When a capacitor stack at 0 V (film: wurtzite AlN (0001), both electrodes: Ru (0001)) (8 cation planes thick, hcp Ru strained to fit the film, abrupt single-domain model, with 1/3 H added for each outermost cation at its top interface, polarized toward the top interface) is calculated with PBEsol on r2SCAN+rVV10 geometries (remark: not checked against measurements; sensitive to the k-mesh in the reference capacitor), the shift of the top interface's electron barrier from the stoichiometric interface's is -0.08 eV.
When a w-Al₀.₆₇Sc₀.₃₃N(0001) capacitor (Mo(110) electrodes, shorted, V = 0) (8 cation planes thick, ordered alloy with zigzag chains of the rarer cation, bcc Mo strained to fit the film, abrupt single-domain model, with 1/3 N removed and 1/3 O added for each outermost cation at its top interface, polarized toward the top interface) is calculated with TASK on r2SCAN+rVV10 geometries (remark: not checked against measurements), the shift of the top interface's electron barrier from the stoichiometric interface's is -0.62 eV.
When a zero-bias junction of FE Hf₀.₅Zr₀.₅O₂(001) (Pca2_1) with Ti-terminated TiN(111) on both sides (8 cation planes thick, ordered alloy, rock-salt TiN strained to fit the film, abrupt single-domain model, polarization counted from cubic fluorite, with W in place of all the outermost cations and 1 O added for each outermost cation at its top interface, polarized toward the top interface) is calculated with RPBE on r2SCAN+rVV10 geometries (remark: not checked against measurements; sensitive to spin; the reference film became distorted at an interface), the shift of the top interface's electron barrier from the stoichiometric interface's is 1.76 eV.
When a shorted capacitor of polar (Pca21) Hf0.5Zr0.5O2 (111) between Ru(0001) electrodes (6 cation planes thick, ordered alloy, hcp Ru strained to fit the film, single domain, polarization counted from cubic fluorite, with Ga in place of all the outermost cations and 1/2 O removed for each outermost cation at its top interface, polarized toward the top interface) is calculated with r2SCAN+rVV10 (remark: not checked against measurements; an interface reacted), the shift of the top interface's electron barrier from the stoichiometric interface's is 0.68 eV.
We ran PBEsol on r2SCAN+rVV10 geometries on a w-Al₀.₆₇Sc₀.₃₃N(0001) capacitor (W(110) electrodes, shorted, V = 0) (8 cation planes thick, ordered alloy with zigzag chains of the rarer cation, bcc W strained to fit the film, abrupt single-domain model, with 2/3 N added for each outermost cation at its top interface, polarized away from the top interface) (remark: not checked against measurements; an electrode reconstructed) and found that its shift of the top interface's electron barrier from the stoichiometric interface's is 0.83 eV.
We ran RPBE on r2SCAN+rVV10 geometries on a shorted capacitor of polar (Pca21) ZrO2 (111) between Ru(0001) electrodes (6 cation planes thick, hcp Ru strained to fit the film, abrupt single-domain model, polarization counted from cubic fluorite, with 1/2 O removed for each outermost cation at its top interface, polarized away from the top interface) (remark: not checked against measurements) and found that its shift of the top interface's electron barrier from the stoichiometric interface's is -0.19 eV.
When a RuAl/Hf₀.₅Zr₀.₅O₂/RuAl capacitor (polar Pca2_1 (001) film, (110) electrodes, short-circuited) (8 cation planes thick, ordered alloy, CsCl-type RuAl strained to fit the film, abrupt single-domain model, polarization counted from cubic fluorite, with 1/2 O added and 1/2 H added for each outermost cation at its top interface, polarized away from the top interface) is calculated with LDA on r2SCAN+rVV10 geometries (remark: not checked against measurements), the shift of the top interface's electron barrier from the stoichiometric interface's is 0.00 eV.
We ran LDA on r2SCAN+rVV10 geometries on a shorted capacitor of polar (Pca21) Hf0.5Zr0.5O2 (001) between O-ended IrO2(100) electrodes (8 cation planes thick, ordered alloy, rutile IrO2 strained to fit the film, abrupt single-domain model, polarization counted from cubic fluorite, with 1/2 O added for each outermost cation at its top interface, polarized toward the top interface) (remark: not checked against measurements; an electrode reconstructed; the reference film became distorted at an interface) and found that its shift of the top interface's electron barrier from the stoichiometric interface's is 2.45 eV.
We ran TASK on r2SCAN+rVV10 geometries on a shorted capacitor of polar (Pca21) ZrO2 (001) between Ti-ended TiN(111) electrodes (8 cation planes thick, rock-salt TiN strained to fit the film, abrupt single-domain model, polarization counted from cubic fluorite, with 1/2 O removed and 1/2 F added for each outermost cation at its top interface, polarized toward the top interface) (remark: not checked against measurements; a band edge is near the Fermi level in r2SCAN+rVV10, so carriers may spill into the film in the reference capacitor; electrons in the film probably pin an interface's barrier in the reference capacitor) and found that its shift of the top interface's electron barrier from the stoichiometric interface's is 0.62 eV.
We ran TASK on r2SCAN+rVV10 geometries on a wurtzite-type Al₀.₆₇Sc₀.₃₃N(0001) capacitor with Ti-terminated TiN(111) electrodes at zero bias (8 cation planes thick, ordered alloy with zigzag chains of the rarer cation, rock-salt TiN strained to fit the film, abrupt single-domain model, with 1/3 N removed and 1/3 O added for each outermost cation at its top interface, polarized away from the top interface) (remark: not checked against measurements; the electrode is strained by up to 5.6%) and found that its shift of the top interface's electron barrier from the stoichiometric interface's is -0.35 eV.
We ran r2SCAN+rVV10 on a shorted FeCAP made of (001)-oriented Pca21 ZrO₂ and W(110) electrodes (8 cation planes thick, bcc W strained to fit the film, abrupt single-domain model, polarization counted from cubic fluorite, with 1 O added for each outermost cation at its top interface, polarized toward the top interface) (remark: not checked against measurements) and found that its shift of the top interface's electron barrier from the stoichiometric interface's is -0.63 eV.
When a short-circuited Pt(001)/PbTiO₃(001)/Pt(001) capacitor with a tetragonal P4mm film (TiO₂-terminated, 17 cation planes thick, fcc Pt electrodes lattice-matched to the film, sharp monodomain model, top interface's terminal cations fully replaced by Al, P pointing up, toward the top interface) is calculated with RPBE on r2SCAN+rVV10 geometries (remark: not checked against measurements; carriers spilled into the film in r2SCAN+rVV10, so barriers and fields reflect a pinned band edge, not the interface), the shift of the top interface's electron barrier from the stoichiometric interface's is -0.35 eV.
We ran TASK on r2SCAN+rVV10 geometries on a metal-ferroelectric-metal stack of (001)-oriented Pca2_1 Hf₀.₅Zr₀.₅O₂ and Si-terminated CoSi₂(001) at zero bias (8 cation planes thick, ordered alloy, fluorite-type CoSi2 strained to fit the film, abrupt single-domain model, polarization counted from cubic fluorite, with 1 O added for each outermost cation at its top interface, polarized away from the top interface) (remark: not checked against measurements; the electrode is strained by up to 5.1%) and found that its shift of the top interface's electron barrier from the stoichiometric interface's is -0.16 eV.
We ran TASK on r2SCAN+rVV10 geometries on a shorted capacitor of polar (Pca21) Hf0.5Zr0.5O2 (111) between Ir(111) electrodes (6 cation planes thick, ordered alloy, fcc Ir strained to fit the film, abrupt single-domain model, polarization counted from cubic fluorite, with 1/2 O added and 1/2 H added for each outermost cation at its top interface, polarized toward the top interface) (remark: not checked against measurements) and found that its shift of the top interface's electron barrier from the stoichiometric interface's is 0.74 eV.